DFT results

Within HSE06, potassium cyanide(010) [#9] (8.7 Å slab) is found to have an ionisation energy of 7.2 eV.
The (001) surface of FeSeS [P213] (13.8 Å film) was studied in r²SCAN, where its ionisation energy equals 5.2 eV.
As2 Ga3 In1 N2(010) [#8] (7.2 Å slab) was studied in PBEsol, where its ionisation energy equals 4.9 eV.
Within mTASK, the (010) surface of CoAsS [Pca21] (5.5 Å film) is found to have an ionisation energy of 5.0 eV.
A sheet of ScOBr was studied in N12, where its ionisation energy equals 7.1 eV.
In the lab, BaSnO3 (Pm-3m) shows an ionisation energy of 7.01 eV. Within PBEsol, barium metastannate(010) [#15] (10.4 Å slab) is found to have an ionisation energy of 4.3 eV.
A film with its surfaces parallel to the (010) planes of Ca1 O3 (ca. 9 Å thick, outermost oxygen exchanged for sulfur) was studied in HSE12s, where its ionisation energy equals 7.1 eV.
Bi1 Lu1 O6 Sr2(010) [#14] (11.9 Å slab) was studied in r2SCAN+D4, where its ionisation energy equals 5.8 eV.
The (11-20) surface of Pb2SnSeTe2 [P3m1] (6.7 Å film) was studied in HISS+SOC, where its ionisation energy equals 4.9 eV.
Within TPSS, As2 Be2 Li1 Na1(11-20) [#164] (7.6 Å slab) is found to have an ionisation energy of 4.5 eV.
Within r2SCAN+D3(BJ), a sheet of Sn2S3Te [C2/m] (2 layers) is found to have an ionisation energy of 6.1 eV.
orthorhombic silver aluminium oxide(100) (13.4 Å slab) was studied in HISS+SOC, where its ionisation energy equals 6.5 eV.